Compound, Space group, System, Method, Remark, Result, measured
ordered Mg₀.₅Zn₀.₅O, No. 166, "neutral magnesium vacancy (V_Mg), 32-atom supercell, referenced to the pure elements", GGA-PBE, -, formation energy E_f 7.33 eV, -
chalcopyrite AlCuSe₂, -, -, GGA-PBEsol, -, a-axis length 5.569 Å; unit cell dimension c 11.05 Å, a = 5.602 Å (chalcopyrite)
Li₂NbO₆Ta, No. 146, "tungsten at the tantalum position (W_Ta), 1/4 substitution", GGA-PBE, doubtful, total magnetic moment per cell 0.333 μ_B; max. atomic spin moment ms 0.139 μ_B, -
Sb, -, "(101̄1) slab, around 11 Å in thickness", GGA-PBE, doubtful: a label or description may not fit the structure that was computed, mean density of states in a window of roughly ±0.2 eV centred on EF 0.154 states/eV per atom, -
Bi2Pd, I4/mmm, "As substituting for Bi, under -1.2% of biaxial strain in the (001) plane, 1 in 18", PBE+D3(BJ), -, mean density of states in a window of roughly ±0.4 eV centred on EF 0.390 states/eV per atom, -
Al₃La₃N₂O₆, No. 8, "neutral aluminum vacancy (V_Al) (4-fold site), 28 atoms/cell", LDA, -, total magnetic moment per cell 3 μ_B; max. atomic spin moment ms 0.784 μ_B, -
CdPb₂S₂Se, No. 164, "(101̄0) face, 7.1 Å thick layer", LDA, -, electron affinity χ 4.20 eV, -
GaSe, -, sheet, revPBE+D3(BJ), -, IP 5.67 eV, -
CdS, No. 139, "gallium at the cadmium position (Ga_Cd), (001)-oriented, in-plane biaxial strain of +3%, 1 of 16 sites doped", GGA-PBEsol, -, ΔE_sub 0.04 eV, -
elpasolite CoF₆NaRb₂, -, -, GGA-PBE, -, atomic volume 15.8 Å3/atom, -
wurtzite AlP, No. 186, "(112̄0) face, 9.7 Å thick layer", HSE06@PBE, -, calculated E_gap 2.68 eV, "bulk AlP (zincblende, F-43m): band gap = 2.4 eV (indirect)"
La₃LuO₆, No. 156, "(112̄0) face, 3.9 Å thick layer", GGA-PBE, -, average nearest-neighbor distance ⟨dNN⟩ 2.188 Å; geometric slab thickness excluding atomic radii 2.469 Å; separation of the closest pair of atoms 2.080 Å, -
O₃Sc₂, No. 167, -, GGA-PBEsol, -, a-axis length 5.322 Å; unit cell dimension c 14.15 Å; density ρ 3.957 g/cm3; average nearest-neighbor distance ⟨dNN⟩ 2.060 Å; separation of the closest pair of atoms 2.060 Å, "O3Sc2 (Ia-3): density = 3.864 g/cm³ (powder, given as specific gravity)"
C₂WZr, No. 187, -, GGA-PBEsol, -, bulk elastic modulus 309 GPa, -
AsBr₃Cl₂Mg₄, No. 189, -, GGA-PBEsol, -, Debye temperature derived from elastic moduli 212.3 K, -
Al₄As₂PSb, No. 160, "(112̄0) face, 6.1 Å thick layer", GGA-PBEsol, -, E_vac − EF 5.00 eV, -
HfO₈SiSn₂, No. 12, "germanium at the tin position (Ge_Sn), 1/6 substitution", MACE-MPA-0 (machine-learned potential), -, ΔE_sub 0.16 eV, -
rock-salt BaS, -, "neutral sulfur vacancy (V_S), supercell size: 32 atoms, chemical potential limit: S-rich", MACE-MPA-0 (machine-learned potential), -, formation energy E_f 4.18 eV, -
ordered Sn₀.₀₆₂₅Ge₀.₀₆₂₅Si₀.₈₇₅, No. 115, -, r²SCAN, -, calculated maximum gap around the Fermi energy 0.499 eV; calculated E_LUMO − E_HOMO 0.499 eV, -
CuPt-ordered Ga₀.₅Al₀.₅As, -, "indium at the aluminum position (In_Al), 1/7 substitution", GGA-PBEsol, -, ΔE_sub 0.57 eV, -
ordered MgCl₀.₅Br₁.₅, No. 10, "2D sheet, 2 monolayers", PBE+D3, -, IP 7.31 eV, -
CuNi₂, No. 164, "(112̄0) face, 5.0 Å thick layer", LDA, -, magnetic moment 0.38 Bohr magnetons per atom, -
TaMoSe4, -, sheet, PBEsol+SOC, doubtful, mean density of states in a window of roughly ±0.4 eV centred on EF 0.508 states/eV per atom, -
WGeSi, -, "(010) film, about 8 Å thick ({001} on the underlying tetragonal axes), with Ta for the outermost Ge", r²SCAN, -, mean density of states in a window of roughly ±0.2 eV centred on EF 0.394 states/eV per atom, -